Computed values

We ran G0W0 with spin-orbit coupling on Ga₂Mg₂N₄Sr (Cm, monoclinic) and found that its calculated electronic band gap is 3.33 eV.

We ran G0W0 with spin-orbit coupling on In₂Mg₃Se₆ (R3̄m, rhombohedral) and found that its calculated electronic band gap is 1.95 eV.

We ran HSE06+D3 on AgCuZnSiTe4 (I-4) and found that its calculated electronic band gap is 1.13 eV.

When Ag₃GeS₄ (I4̄2m, tetragonal) is calculated with r²SCAN+rVV10, the calculated electronic band gap is 0.00 eV.

We ran r²SCAN on Sc7In8RuF48 (R-3) and found that its calculated electronic band gap is 1.00 eV.

When BeO₂Zn (I4̄2d, tetragonal) is calculated with r²SCAN, the calculated electronic band gap is 3.37 eV.

When Na₄Se₄Si (Pnma, orthorhombic) is calculated with HSE, the calculated electronic band gap is 3.24 eV.

We ran HSE on Zr3TiSn4O12 (Pm) and found that its calculated electronic band gap is 3.45 eV.

We ran HSE on BCa₃O₃Sb (P6₃/mmc, hexagonal) and found that its calculated electronic band gap is 2.89 eV.

We ran HSE on Pt₁₅RuSe₁₆ (Fmmm, orthorhombic) and found that its calculated electronic band gap is 0.91 eV.

When Sr24Ca7MgO32 (R3m) is calculated with PBE0, the calculated electronic band gap is 5.70 eV.

We ran r²SCAN on AsS₄Sc₅ (C2/m, monoclinic) and found that its calculated electronic band gap is 0.00 eV.

We ran HSE on LiSe₂Sn (Cm, monoclinic) and found that its calculated electronic band gap is 2.10 eV.

We ran DD-r²SCANH with spin-orbit coupling on In26AlP27 (F-43m) and found that its calculated electronic band gap is 1.64 eV.

We ran r²SCAN0 on Ba₁₅Hf₁₆O₄₈Tm (Cm, monoclinic) (remark: 4f levels left out) and found that its calculated electronic band gap is 0.00 eV.

We ran r²SCAN+U on CuGdO₃ (R3̄c, rhombohedral) and found that its calculated electronic band gap is 0.92 eV.

We ran r²SCAN on Nd3Ni2Sn7 (Cmmm) (remark: 4f levels left out) and found that its calculated electronic band gap is 0.00 eV.

We ran HSE on MoO₆Zr₂ (P1̄, triclinic) and found that its calculated electronic band gap is 1.85 eV.

We ran r²SCAN on W15Mo16Pd (F-43m) and found that its calculated electronic band gap is 0.00 eV.

We ran r²SCAN+rVV10 on Cu₂ScTe₃ (C2/m, monoclinic) and found that its calculated electronic band gap is 0.00 eV.

We ran HSE on Bi₈Se₇ (P3̄m1, trigonal) and found that its calculated electronic band gap is 0.00 eV.

When SSeZn₂ (P4̄m2, tetragonal) is calculated with r²SCAN+rVV10, the calculated electronic band gap is 2.15 eV.

We ran HSE on K₂Se₅Th₂ (Cmce, orthorhombic) and found that its calculated electronic band gap is 1.48 eV.

We ran HSE on orthorhombic InS and found that its calculated electronic band gap is 1.81 eV. Experimentally, it has a band gap of 1.9 eV (orthorhombic).